Calculated properties

At the r²SCAN+rVV10 level, orthorhombic LaVF₇ (lanthanum vanadium fluoride) (Pmmn) shows a shear modulus G of 27 GPa and an E-modulus of 68 GPa. According to an optimally tuned hybrid (PBE-based), monoclinic ScHf₂TiN₅ (scandium hafnium titanium nitride) (Cm) has a tuned SR EXX fraction of 13.7 % and a spread of the Wannier function used for tuning of 1.90 Å².